Calculated properties

Within r²SCAN+rVV10, SiH2Cl2/α-MoO3(010) (clean surface) (coverage 0.77 per nm², intact) (remark: at best metastable, as a reacted form is lower in r2SCAN+rVV10) is found to have a shortest nonbonded distance from Si of the adsorbed species to O of the substrate surface of 3.16 Å, a largest-magnitude change in Si-Cl bond length on adsorption (signed) of 0.006 Å and a largest-magnitude change in Si-H bond length on adsorption (signed) of -0.002 Å. Si2H6 on the 2×1 Si(100) surface, each dimer half OH- and half H-terminated, with the OH ends all on one side of the row (coverage 0.85 per nm², intact) was studied in r²SCAN+rVV10 (remark: at best metastable, as a reacted form is lower in r2SCAN+rVV10), where its shortest nonbonded distance from Si of the adsorbed species to O of the substrate surface equals 2.96 Å, its maximum change in Si–Si bond length upon adsorption equals 0.007 Å and its largest-magnitude change in Si-H bond length on adsorption (signed) equals 0.007 Å. Within r²SCAN+rVV10, SiH4 adsorbed on α-quartz SiO2(10-10) with 7.6 vicinal silanols per nm² (coverage 0.76 per nm², intact) is found to have a shortest nonbonded distance from Si of the adsorbed species to O of the substrate surface of 3.23 Å and a largest-magnitude change in Si-H bond length on adsorption (signed) of 0.002 Å. SiH4 adsorbed on TiN(111) whose next N layer is made up entirely of O, with one H per three O, attached to O (coverage 1.08 per nm², intact) was studied in r²SCAN+rVV10 (remark: an idealized termination), where its shortest nonbonded distance from Si of the adsorbed species to O of the substrate surface equals 2.93 Å and its largest-magnitude change in Si-H bond length on adsorption (signed) equals 0.005 Å. SiH4 on hydroxyl-covered rutile SnO2 (110) with μ1-OH and bridging OH densities of 4.7 and 4.7 nm⁻², respectively (coverage 0.78 per nm², intact) was studied in r²SCAN+rVV10, where its shortest nonbonded distance from Si of the adsorbed species to O of the substrate surface equals 3.11 Å and its largest-magnitude change in Si-H bond length on adsorption (signed) equals 0.003 Å.